DFT results

Within r²SCAN + SOC + Boltzmann transport, bct In is found to have a ρa(295 K), phonon-limited of 10.3 μΩ-cm, a ρph along the c axis at 295 K of 11.1 μΩ-cm and an average electrical resistivity over crystal directions at 295 K, phonon scattering only of 10.5 μΩ-cm.
Within r²SCAN + Boltzmann transport, Ni₂Si₂Zr (I4/mmm) (remark: this method missed its lab check) is found to have a ρa(295 K), phonon-limited of 15.8 μΩ-cm, a ρph along the c axis at 295 K of 8.58 μΩ-cm and an average electrical resistivity over crystal directions at 295 K, phonon scattering only of 12.4 μΩ-cm.
Within r²SCAN + Boltzmann transport, filled Re3B-type NPV₃ (remark: this method missed its lab check; the mean free path is too short for Boltzmann transport to be reliable) is found to have a ρa(295 K), phonon-limited of 59.9 μΩ-cm, a phonon-limited electrical resistivity along b at 295 K of 91.8 μΩ-cm, a ρph along the c axis at 295 K of 50.5 μΩ-cm and an average electrical resistivity over crystal directions at 295 K, phonon scattering only of 63.3 μΩ-cm.
Within r²SCAN + Boltzmann transport with electron-phonon scattering, Sc3SnC (Pm-3m) (remark: this method missed its lab check) is found to have an intrinsic (phonon-limited) resistivity ρ at 295 K of 25.3 μΩ-cm and a λ_mfp at 295 K, from ρλ/ρe-ph of 7.82 nm.
InNi₂Sc (Fm3̄m) was studied in RPBE + Boltzmann transport (remark: the same calculation in r2SCAN missed its lab check), where its intrinsic (phonon-limited) resistivity ρ at 295 K equals 15.2 μΩ-cm, its intrinsic (phonon-limited) resistivity ρ at 373 K equals 19.4 μΩ-cm and its intrinsic (phonon-limited) resistivity ρ at 673 K equals 35.5 μΩ-cm.
CrB-type SrGe (Cmcm) (axes c < a < b) was studied in r²SCAN + Boltzmann transport with electron-phonon scattering (remark: this method missed its lab check), where its ρa(295 K), phonon-limited equals 36.1 μΩ-cm, its phonon-limited electrical resistivity along b at 295 K equals 103 μΩ-cm, its ρph along the c axis at 295 K equals 22.1 μΩ-cm, its electron-phonon resistivity ρe-ph at 295 K (inverse of the orientationally averaged conductivity) equals 36.3 μΩ-cm and its λ_mfp at 295 K, from ρλ/ρe-ph equals 10.9 nm.
Re2C (P63/mmc) was studied in r²SCAN + SOC + Boltzmann transport (remark: the same calculation in r2SCAN missed its lab check), where its ρa(295 K), phonon-limited equals 11.3 μΩ-cm, its ρph along the c axis at 295 K equals 4.56 μΩ-cm and its average electrical resistivity over crystal directions at 295 K, phonon scattering only equals 7.56 μΩ-cm.
Al₂Mg (I4₁/amd) was studied in RPBE + Boltzmann transport (remark: the same calculation in r2SCAN missed its lab check), where its ρa(295 K), phonon-limited equals 6.23 μΩ-cm, its ρph along the c axis at 295 K equals 7.08 μΩ-cm and its average electrical resistivity over crystal directions at 295 K, phonon scattering only equals 6.49 μΩ-cm.
Hf₂Zn (I4/mmm) was studied in PBEsol + Boltzmann transport with electron-phonon scattering (remark: the same calculation in r2SCAN missed its lab check), where its ρa(295 K), phonon-limited equals 27.1 μΩ-cm, its ρph along the c axis at 295 K equals 46.8 μΩ-cm, its electron-phonon resistivity ρe-ph at 295 K (inverse of the orientationally averaged conductivity) equals 31.5 μΩ-cm and its λ_mfp at 295 K, from ρλ/ρe-ph equals 3.88 nm.
Within RPBE + Boltzmann transport with electron-phonon scattering, Zr2Ag (I4/mmm) (remark: the same calculation in r2SCAN missed its lab check) is found to have a ρa(295 K), phonon-limited of 29.4 μΩ-cm, a ρph along the c axis at 295 K of 20.0 μΩ-cm, an electron-phonon resistivity ρe-ph at 295 K (inverse of the orientationally averaged conductivity) of 25.4 μΩ-cm and a λ_mfp at 295 K, from ρλ/ρe-ph of 6.32 nm.
Ag₂Si₂Sr (I4/mmm) was studied in RPBE + Boltzmann transport (remark: the same calculation in r2SCAN missed its lab check), where its ρa(295 K), phonon-limited equals 13.7 μΩ-cm, its ρph along the c axis at 295 K equals 8.11 μΩ-cm and its average electrical resistivity over crystal directions at 295 K, phonon scattering only equals 11.1 μΩ-cm.
VIr3 (Pm-3m) was studied in r²SCAN + SOC + Boltzmann transport (remark: the same calculation in r2SCAN missed its lab check), where its intrinsic (phonon-limited) resistivity ρ at 295 K equals 12.5 μΩ-cm, its intrinsic (phonon-limited) resistivity ρ at 373 K equals 16.2 μΩ-cm and its intrinsic (phonon-limited) resistivity ρ at 673 K equals 30.6 μΩ-cm.
Within PBEsol + Boltzmann transport, D022 Al3Ti (I4/mmm) (D022 structure) (remark: the same calculation in r2SCAN missed its lab check) is found to have a ρa(295 K), phonon-limited of 9.51 μΩ-cm, a ρph along the c axis at 295 K of 10.2 μΩ-cm and an average electrical resistivity over crystal directions at 295 K, phonon scattering only of 9.74 μΩ-cm.
Rh was studied in r²SCAN + Boltzmann transport with electron-phonon scattering, where its intrinsic (phonon-limited) resistivity ρ at 295 K equals 4.50 μΩ-cm and its λ_mfp at 295 K, from ρλ/ρe-ph equals 7.17 nm.
Within r²SCAN + Boltzmann transport with electron-phonon scattering, MAX-phase GaNTi₂ (remark: this method missed its lab check) is found to have a ρa(295 K), phonon-limited of 20.7 μΩ-cm, a ρph along the c axis at 295 K of 23.8 μΩ-cm, an electron-phonon resistivity ρe-ph at 295 K (inverse of the orientationally averaged conductivity) of 21.7 μΩ-cm and a λ_mfp at 295 K, from ρλ/ρe-ph of 7.10 nm.
YPb3 (Pm-3m) was studied in RPBE + Boltzmann transport with electron-phonon scattering (remark: the same calculation in r2SCAN missed its lab check; may not be converged), where its intrinsic (phonon-limited) resistivity ρ at 295 K equals 33.4 μΩ-cm and its λ_mfp at 295 K, from ρλ/ρe-ph equals 3.17 nm.
CuTi₂ (I4/mmm) was studied in r²SCAN + Boltzmann transport with electron-phonon scattering (remark: this method missed its lab check), where its ρa(295 K), phonon-limited equals 25.0 μΩ-cm, its ρph along the c axis at 295 K equals 28.3 μΩ-cm, its electron-phonon resistivity ρe-ph at 295 K (inverse of the orientationally averaged conductivity) equals 26.0 μΩ-cm and its λ_mfp at 295 K, from ρλ/ρe-ph equals 6.64 nm.
Ta (Im-3m) was studied in r²SCAN + Boltzmann transport with electron-phonon scattering, where its intrinsic (phonon-limited) resistivity ρ at 295 K equals 13.9 μΩ-cm and its λ_mfp at 295 K, from ρλ/ρe-ph equals 3.11 nm.
Within RPBE + Boltzmann transport with electron-phonon scattering, HfCd (P4/nmm) (remark: the same calculation in r2SCAN missed its lab check) is found to have a ρa(295 K), phonon-limited of 21.8 μΩ-cm, a ρph along the c axis at 295 K of 30.5 μΩ-cm, an electron-phonon resistivity ρe-ph at 295 K (inverse of the orientationally averaged conductivity) of 24.1 μΩ-cm and a λ_mfp at 295 K, from ρλ/ρe-ph of 6.39 nm.
Within PBEsol + Boltzmann transport, B₂Mo₃ (P4/mbm) (remark: the same calculation in r2SCAN missed its lab check) is found to have a ρa(295 K), phonon-limited of 17.5 μΩ-cm, a ρph along the c axis at 295 K of 28.3 μΩ-cm and an average electrical resistivity over crystal directions at 295 K, phonon scattering only of 20.1 μΩ-cm.
Within PBEsol + Boltzmann transport, B2 ScAg (Pm-3m) (remark: the same calculation in r2SCAN missed its lab check) is found to have an intrinsic (phonon-limited) resistivity ρ at 295 K of 21.1 μΩ-cm, an intrinsic (phonon-limited) resistivity ρ at 373 K of 26.9 μΩ-cm and an intrinsic (phonon-limited) resistivity ρ at 673 K of 47.7 μΩ-cm.
B2 CaCd was studied in RPBE + Boltzmann transport with electron-phonon scattering (remark: the same calculation in r2SCAN missed its lab check), where its intrinsic (phonon-limited) resistivity ρ at 295 K equals 10.5 μΩ-cm and its λ_mfp at 295 K, from ρλ/ρe-ph equals 10.6 nm.
Within PBEsol + Boltzmann transport with electron-phonon scattering, MoSi2-type Hf2Cu (I4/mmm) (remark: the same calculation in r2SCAN missed its lab check) is found to have a ρa(295 K), phonon-limited of 22.4 μΩ-cm, a ρph along the c axis at 295 K of 30.0 μΩ-cm, an electron-phonon resistivity ρe-ph at 295 K (inverse of the orientationally averaged conductivity) of 24.5 μΩ-cm and a λ_mfp at 295 K, from ρλ/ρe-ph of 6.96 nm.
Li2MgTl (Fm-3m) was studied in RPBE + Boltzmann transport with electron-phonon scattering (remark: the same calculation in r2SCAN missed its lab check), where its intrinsic (phonon-limited) resistivity ρ at 295 K equals 12.9 μΩ-cm and its λ_mfp at 295 K, from ρλ/ρe-ph equals 8.97 nm.
Within r²SCAN + Boltzmann transport with electron-phonon scattering, B2 LuZn (Pm3̄m) (remark: this method missed its lab check) is found to have an intrinsic (phonon-limited) resistivity ρ at 295 K of 20.0 μΩ-cm and a λ_mfp at 295 K, from ρλ/ρe-ph of 5.48 nm.
Within RPBE + Boltzmann transport, Al₈Mo₃ (C2/m) (remark: the same calculation in r2SCAN missed its lab check; it has a gap in HSE06, so may be no metal) is found to have a phonon-limited resistivity at 295 K, xx component, along a of 196 μΩ-cm, a phonon-limited electrical resistivity along the b axis at 295 K, ρyy of 372 μΩ-cm, an intrinsic (phonon) electrical resistivity ρzz at 295 K of 208 μΩ-cm, a phonon-limited resistivity at 295 K, xz component of -51.1 μΩ-cm and an average electrical resistivity over crystal directions at 295 K, phonon scattering only of 226 μΩ-cm.
Within RPBE + Boltzmann transport with electron-phonon scattering, gamma-CMo (P6̄m2) (remark: the same calculation in r2SCAN missed its lab check) is found to have a ρa(295 K), phonon-limited of 8.03 μΩ-cm, a ρph along the c axis at 295 K of 9.97 μΩ-cm, an electron-phonon resistivity ρe-ph at 295 K (inverse of the orientationally averaged conductivity) of 8.59 μΩ-cm and a λ_mfp at 295 K, from ρλ/ρe-ph of 19.5 nm.
Within RPBE + Boltzmann transport with electron-phonon scattering, Cd₃In (Pm3̄m) (remark: the same calculation in r2SCAN missed its lab check; the lattice has imaginary phonons at 295 K in one or more functionals) is found to have an intrinsic (phonon-limited) resistivity ρ at 295 K of 14.2 μΩ-cm and a λ_mfp at 295 K, from ρλ/ρe-ph of 6.73 nm.
Within RPBE + Boltzmann transport with electron-phonon scattering, PdBi (P63/mmc) (remark: the same calculation in r2SCAN missed its lab check) is found to have a ρa(295 K), phonon-limited of 12.3 μΩ-cm, a ρph along the c axis at 295 K of 16.2 μΩ-cm, an electron-phonon resistivity ρe-ph at 295 K (inverse of the orientationally averaged conductivity) of 13.4 μΩ-cm and a λ_mfp at 295 K, from ρλ/ρe-ph of 7.89 nm.
fluorite-type AuIn₂ was studied in RPBE + Boltzmann transport (remark: the same calculation in r2SCAN missed its lab check), where its intrinsic (phonon-limited) resistivity ρ at 295 K equals 9.77 μΩ-cm, its intrinsic (phonon-limited) resistivity ρ at 373 K equals 12.4 μΩ-cm and its intrinsic (phonon-limited) resistivity ρ at 673 K equals 22.5 μΩ-cm.
Within r²SCAN + Boltzmann transport with electron-phonon scattering, CsCl-type ReTi (remark: this method missed its lab check) is found to have an intrinsic (phonon-limited) resistivity ρ at 295 K of 6.56 μΩ-cm and a λ_mfp at 295 K, from ρλ/ρe-ph of 9.55 nm.
beta-AlLi was studied in RPBE + Boltzmann transport with electron-phonon scattering (remark: the same calculation in r2SCAN missed its lab check), where its intrinsic (phonon-limited) resistivity ρ at 295 K equals 35.4 μΩ-cm and its λ_mfp at 295 K, from ρλ/ρe-ph equals 9.04 nm.